Calculated properties

| compound | symmetry | method | remark | result |
|---|---|---|---|---|
| CaMg2Ga2 | I4/mmm | r2SCAN meta-GGA | elastically unstable | ρ_calc 3.36 g/cm3 |
| radium actinium uranium oxide (Ra2AcUO6) | Fm-3m | r2SCAN+U shifted to the HSE06 gap | - | long-wavelength limit of the optical refractive index n∞ 2.00; high-frequency dielectric constant ε∞ 4.01; 589 nm refractive index 2.05; reciprocal dispersive power 33; lowest photon energy with direct absorption coefficient α_dir ≥ 1 μm⁻¹ 5.00 eV; calculated absorption onset energy minus bandgap 1.62 eV |
| Mg3FeAl8Si10O36 | C2 | r2SCAN+U | - | first-order pressure coefficient of the electronic gap -0.4 meV/GPa; calculated bandgap volume deformation potential αV 0.06 eV; calculated dE_g^dir/d ln V 0.04 eV; relative change in magnetic moment per unit volumetric strain, (dM/M)/(dV/V) -0.03; K 133 GPa |
| intermetallic Zr2FeRu | P4/mmm | r2SCAN meta-GGA | - | Vzz(Ru) 0.42 ×10²¹ V/m²; EFG asymmetry parameter η at the Ru site 0.00; Ru quadrupolar coupling constant CQ (absolute value) 4.67 MHz; highest-frequency Ru NQR line 1.40 MHz |
| Mn3Sn2VP6O24 | R3 | r2SCAN+U | - | electron DOS mass mde 16 mₑ; conduction band effective density of states Nc at 300 K 1.7e+21 cm⁻³; E(next same-spin CB) − E(lowest CB) 0.00 eV; separation between the spin-up and spin-down conduction band minima 0.85 eV; mh 12 mₑ; mh* (DOS) 4.2 mₑ |
| ordered MnCo2Ga0.5Al0.5 | P4/mmm | r2SCAN meta-GGA | - | ΔEf -0.29 eV atom⁻¹ |
| PbVI4 | C2/m | r2SCAN+U+rVV10 | - | in-plane effective electron mass m*e,∥ 1.6 mₑ; electron DOS mass mde 1.1 mₑ; conduction band effective density of states Nc at 300 K 2.8e+19 cm⁻³; E(next same-spin CB) − E(lowest CB) 0.17 eV; separation between the spin-up and spin-down conduction band minima 0.19 eV; mh 1.7 mₑ |
| Ti6CN | P-31c | r2SCAN meta-GGA | metallic, and in good metals electrons carry most of the heat | electronic thermal conductivity κe at 300 K estimated using the Wiedemann-Franz law 3.0 W/m-K; ratio of bulk to shear moduli (K/G) 3.16; speed of sound (longitudinal) 6.99 km s⁻¹; speed of sound (transverse waves) 3.30 km s⁻¹; Debye sound velocity vD 3.71 km s⁻¹; Debye temperature θD 457 K; lower limit of lattice thermal conductivity 1.3 W/m-K |
| intermetallic Rh3Be5 | Cmmm | r2SCAN meta-GGA | - | electronic density of states at the Fermi level N(EF) 0.12 per eV per atom |
| manganese tantalum selenide (MnTa4Se8) | P63/mmc | r2SCAN meta-GGA | - | electronic density of states at the Fermi level N(EF) 0.24 per eV per atom |
| intermetallic Y6VBi2 | P-62m | r2SCAN+rVV10 | - | DOS at EF with SOC 0.54 per eV per atom |
| calcium niobium vanadium oxide (CaNbVO6) | P-31c | r2SCAN meta-GGA | - | modulus of rigidity 51.3 GPa; Young's modulus 134 GPa; Poisson's ratio 0.31; ρ_calc 4.14 g/cm3; K 103 GPa; A^U 1.4 |